Calculated properties

r2SCAN+rVV10 run on Bi5 cluster on Pt(111), unreacted with the surface (remark: this method missed its lab check; a larger cell may hold a lower, longer shape; the program warned about an electronic state) finished: relative energy of the upright or heaped isomer with respect to the flat-lying isomer = 2.47 eV
r2SCAN+rVV10 run on Re2 cluster on Ag(111), unreacted with the surface (remark: this method missed its lab check) finished: relative energy of the upright or heaped isomer with respect to the flat-lying isomer = 1.10 eV
PBEsol run on Re_5 cluster on the clean TaC(100) surface, unreacted with the surface (remark: the same calculation in r2SCAN+rVV10 missed its lab check) finished: relative energy of the upright or heaped isomer with respect to the flat-lying isomer = -0.58 eV
RPBE run on Zn_5 cluster on the clean ZrN(100) surface, unreacted with the surface (remark: the same calculation in r2SCAN+rVV10 missed its lab check; a larger cell may hold a lower, longer shape; the program warned about an electronic state) finished: relative energy of the upright or heaped isomer with respect to the flat-lying isomer = 0.05 eV
rev-vdW-DF2 run on cluster of 5 Sn atoms on Si(111) with each top Si atom bonded to one CH3, unreacted with the surface (remark: the same calculation in r2SCAN+rVV10 missed its lab check; may include a change of the surface itself; the flat form isn't level) finished: relative energy of the upright or heaped isomer with respect to the flat-lying isomer = -0.93 eV
PBEsol run on a 5-atom Re cluster on bare wurtzite ZnO(10-10), unreacted with the surface (remark: the same calculation in r2SCAN+rVV10 missed its lab check; rests on an intact structure that is metastable against reacting with the surface; the flat form isn't level) finished: relative energy of the upright or heaped isomer with respect to the flat-lying isomer = -1.89 eV
r2SCAN+rVV10 run on Ni_5 on single-layer MoTe2, unreacted with the surface (remark: this method missed its lab check; an atom lies within the surface; rests on an intact structure that is metastable against reacting with the surface; the flat form isn't level) finished: relative energy of the upright or heaped isomer with respect to the flat-lying isomer = -0.30 eV
PBEsol run on Sn_4 on single-layer WS2, unreacted with the surface (remark: the same calculation in r2SCAN+rVV10 missed its lab check; the flat form isn't level) finished: relative energy of the upright or heaped isomer with respect to the flat-lying isomer = 0.02 eV
r2SCAN+rVV10 run on Re_4 on clean rutile TiO2(110), unreacted with the surface (remark: this method missed its lab check; rests on an intact structure that is metastable against reacting with the surface; depends on the slab's thickness) finished: relative energy of the upright or heaped isomer with respect to the flat-lying isomer = -0.17 eV
HSE06+D3(BJ)//r2SCAN+rVV10 run on adsorbed Re cluster of size n = 4 on an isolated MoS2 monolayer with a 1/16 fraction of S vacancies in its top S plane, unreacted with the surface (remark: the same calculation in r2SCAN+rVV10 missed its lab check; rests on an intact structure that is metastable against reacting with the surface; the flat form isn't level) finished: relative energy of the upright or heaped isomer with respect to the flat-lying isomer = -1.48 eV
RPBE run on 6-atom Pd cluster on θ-TaN(0001) with a full layer of NH in the sites of the next N, unreacted with the surface (remark: the same calculation in r2SCAN+rVV10 missed its lab check; a lower flat form between the capping groups may have been missed; a larger cell may hold a lower, longer shape; an idealized termination) finished: relative energy of the upright or heaped isomer with respect to the flat-lying isomer = -1.35 eV
RPBE run on Bi_4 cluster on Mo(110) with a 1/2 ML (2×1) O overlayer in threefold hollows, unreacted with the surface (remark: the same calculation in r2SCAN+rVV10 missed its lab check; a larger cell may hold a lower, longer shape; the flat form isn't level) finished: relative energy of the upright or heaped isomer with respect to the flat-lying isomer = 0.29 eV